- monoclinic Zn4NiSc in No. 12: r²SCAN interband ε2 (0.5 eV) 97, interband ε2 (0.75 eV) 58, interband ε2 (1 eV) 43, interband ε2 (1.25 eV) 32, interband ε2 (1.5 eV) 24, interband ε2 (2 eV) 18
- tetragonal PtPd12Sb3 in No. 123: r²SCAN interband ε2 (0.5 eV) 93, interband ε2 (0.75 eV) 95, interband ε2 (1 eV) 72, interband ε2 (1.25 eV) 45, interband ε2 (1.5 eV) 34, interband ε2 (2 eV) 31
- orthorhombic Hf2Mg3Sc2 in No. 65: r²SCAN interband ε2 (3 eV) 12, interband ε2 (5 eV) 4.1
- monoclinic BiAlBa2As in No. 11: r2SCAN+rVV10 interband ε2 (3 eV) 9.5, interband ε2 (5 eV) 6.9
- Zr2Nb in P4/nmm: r²SCAN interband ε2 (0.5 eV) 109, interband ε2 (0.75 eV) 63, interband ε2 (1 eV) 44, interband ε2 (1.25 eV) 28, interband ε2 (1.5 eV) 22, interband ε2 (2 eV) 16
- tetragonal AgRh2Hf in No. 123: r²SCAN interband ε2 (3 eV) 25, interband ε2 (5 eV) 10
- tetragonal In4Pt3PdBa2 in No. 115: r²SCAN interband ε2 (3 eV) 7.9, interband ε2 (5 eV) 5.3
- trigonal Al2Cu3PdHf2 in No. 156: r²SCAN interband ε2 (0.5 eV) 34, interband ε2 (0.75 eV) 43, interband ε2 (1 eV) 26, interband ε2 (1.25 eV) 21, interband ε2 (1.5 eV) 20, interband ε2 (2 eV) 18
- monoclinic Sc6SbAs3S2 in No. 12: r²SCAN interband ε2 (3 eV) 10, interband ε2 (5 eV) 8.4
- orthorhombic Zn4Sr3 in No. 63: r²SCAN interband ε2 (3 eV) 5.8, interband ε2 (5 eV) 2.9
- tetragonal Y5CTe4 in No. 79: r2SCAN+rVV10 interband ε2 (3 eV) 5.9, interband ε2 (5 eV) 10
- monoclinic Zn3AuCa3 in No. 12: r²SCAN interband ε2 (0.5 eV) 89, interband ε2 (0.75 eV) 52, interband ε2 (1 eV) 30, interband ε2 (1.25 eV) 21, interband ε2 (1.5 eV) 18, interband ε2 (2 eV) 9.0
- tetragonal SnIn2Zn2 in No. 127: r²SCAN interband ε2 (0.5 eV) 193, interband ε2 (0.75 eV) 138, interband ε2 (1 eV) 76, interband ε2 (1.25 eV) 49, interband ε2 (1.5 eV) 32, interband ε2 (2 eV) 17
- tetragonal Pb2MgLi in No. 123: r²SCAN interband ε2 (3 eV) 3.2, interband ε2 (5 eV) 3.5
- Pd3Ga in P4/mbm: r²SCAN interband ε2 (0.5 eV) 34, interband ε2 (0.75 eV) 37, interband ε2 (1 eV) 42, interband ε2 (1.25 eV) 39, interband ε2 (1.5 eV) 31, interband ε2 (2 eV) 19
- Fe2Ni7 in P-62m: r²SCAN interband ε2 (0.5 eV) 59, interband ε2 (0.75 eV) 44, interband ε2 (1 eV) 35, interband ε2 (1.25 eV) 40, interband ε2 (1.5 eV) 36, interband ε2 (2 eV) 27
- Y3RhZn8 in R3m: r²SCAN interband ε2 (0.5 eV) 80, interband ε2 (0.75 eV) 52, interband ε2 (1 eV) 45, interband ε2 (1.25 eV) 32, interband ε2 (1.5 eV) 25, interband ε2 (2 eV) 21
- Mg9In2Al in P4/mmm: r²SCAN interband ε2 (3 eV) 5.8, interband ε2 (5 eV) 0.98
- tetragonal Al6NbTi in No. 123: r²SCAN interband ε2 (0.5 eV) 34, interband ε2 (0.75 eV) 24, interband ε2 (1 eV) 16, interband ε2 (1.25 eV) 14, interband ε2 (1.5 eV) 22, interband ε2 (2 eV) 23
- monoclinic La4GePS2 in No. 10: r2SCAN+rVV10 interband ε2 (0.5 eV) 2.6, interband ε2 (0.75 eV) 2.1, interband ε2 (1 eV) 4.1, interband ε2 (1.25 eV) 7.3, interband ε2 (1.5 eV) 7.4, interband ε2 (2 eV) 5.6
- tetragonal GaNiZr4 in No. 97: r²SCAN interband ε2 (0.5 eV) 144, interband ε2 (0.75 eV) 73, interband ε2 (1 eV) 46, interband ε2 (1.25 eV) 39, interband ε2 (1.5 eV) 27, interband ε2 (2 eV) 17
- Ag4Au2Bi3 in C2/m: r²SCAN interband ε2 (3 eV) 12, interband ε2 (5 eV) 4.9
- tetragonal Pd6Sc2B in No. 123: r²SCAN interband ε2 (3 eV) 11, interband ε2 (5 eV) 7.2
- tetragonal Ni5B3 in No. 140: r²SCAN interband ε2 (0.5 eV) 83, interband ε2 (0.75 eV) 54, interband ε2 (1 eV) 52, interband ε2 (1.25 eV) 38, interband ε2 (1.5 eV) 30, interband ε2 (2 eV) 17